{"compound": "cubic ordered SrTe₀.₇₅Se₀.₂₅", "space_group": "No. 221", "method": "PBEsol", "transverse sound velocity vt of the polycrystalline aggregate [km/s]": 2.183, "elastic Debye temperature θD [K]": 221.1}
{"compound": "monoclinic TaNb₃N₄O₄", "space_group": "No. 8", "method": "MACE-MPA-0+D3(BJ) (machine-learned potential)", "transverse sound velocity vt of the polycrystalline aggregate [km/s]": 3.061, "elastic Debye temperature θD [K]": 427.8}
{"compound": "orthorhombic Si₃C", "space_group": "No. 44", "method": "Tersoff (force field)", "transverse sound velocity vt of the polycrystalline aggregate [km/s]": 5.707, "elastic Debye temperature θD [K]": 772.7}
{"compound": "Fe4Pt4Ni3Pd", "space_group": "P1", "method": "EAM (force field)", "transverse sound velocity vt of the polycrystalline aggregate [km/s]": 1.856, "elastic Debye temperature θD [K]": 269.3}
{"compound": "orthorhombic ZnIn₂Te₂Se₂", "space_group": "No. 42", "method": "PET-OMat-S (machine-learned potential)", "transverse sound velocity vt of the polycrystalline aggregate [km/s]": 1.710, "elastic Debye temperature θD [K]": 178.2}
{"compound": "monoclinic HfNbZrTiO₈", "space_group": "No. 6", "method": "MACE-MPA-0 (machine-learned potential)", "transverse sound velocity vt of the polycrystalline aggregate [km/s]": 2.644, "elastic Debye temperature θD [K]": 393.9}
{"compound": "cubic ordered HgTe₀.₂₅Se₀.₇₅", "space_group": "No. 215", "method": "PET-OMAD-S (machine-learned potential)", "transverse sound velocity vt of the polycrystalline aggregate [km/s]": 1.312, "elastic Debye temperature θD [K]": 141.3}
{"compound": "MgZnF4", "space_group": "I41md", "method": "PBEsol", "transverse sound velocity vt of the polycrystalline aggregate [km/s]": 3.232, "elastic Debye temperature θD [K]": 480.2}
{"compound": "cubic K₃RbNa₄Te₄", "space_group": "No. 215", "method": "SevenNet-0+D3(BJ) (machine-learned potential)", "transverse sound velocity vt of the polycrystalline aggregate [km/s]": 1.043, "elastic Debye temperature θD [K]": 103.9}
{"compound": "monoclinic InAl₂GaO₆", "space_group": "No. 8", "method": "SevenNet-0 (machine-learned potential)", "transverse sound velocity vt of the polycrystalline aggregate [km/s]": 3.556, "elastic Debye temperature θD [K]": 527.9}
{"compound": "cubic Ag₆SbAsO₈", "space_group": "No. 195", "method": "SevenNet-0 (machine-learned potential)", "transverse sound velocity vt of the polycrystalline aggregate [km/s]": 1.255, "elastic Debye temperature θD [K]": 170.1}
{"compound": "orthorhombic Cd₃ZnS₂Te₂", "space_group": "No. 35", "method": "PBEsol", "transverse sound velocity vt of the polycrystalline aggregate [km/s]": 1.789, "elastic Debye temperature θD [K]": 198.2}
{"compound": "trigonal NdMn₆Si₃Ge₃", "space_group": "No. 156", "method": "MACE-MPA-0 (machine-learned potential)", "transverse sound velocity vt of the polycrystalline aggregate [km/s]": 3.440, "elastic Debye temperature θD [K]": 466.6}
{"compound": "Ag3Cu2AuIn2", "space_group": "Pmm2", "method": "PET-OMat-S (machine-learned potential)", "transverse sound velocity vt of the polycrystalline aggregate [km/s]": 1.243, "elastic Debye temperature θD [K]": 159.7}
{"compound": "rhombohedral Al₅InP₅As", "space_group": "No. 146", "method": "PET-OMAD-S (machine-learned potential)", "transverse sound velocity vt of the polycrystalline aggregate [km/s]": 3.506, "elastic Debye temperature θD [K]": 418.2}
{"compound": "cubic Al₄MgZnO₈", "space_group": "No. 216", "method": "PBE+D3", "transverse sound velocity vt of the polycrystalline aggregate [km/s]": 4.848, "elastic Debye temperature θD [K]": 754.3}